{"formula": "Zn₂Cd₃S₄Te", "sg": "C2", "xc": "DSH", "computed largest energy gap near the Fermi level [eV]": 1.496, "computed highest occupied to lowest unoccupied eigenvalue gap [eV]": 1.496}
{"formula": "SnGeO4", "sg": "Pmmm", "xc": "DFT-LDA", "computed largest energy gap near the Fermi level [eV]": 0.647, "computed highest occupied to lowest unoccupied eigenvalue gap [eV]": 0.647}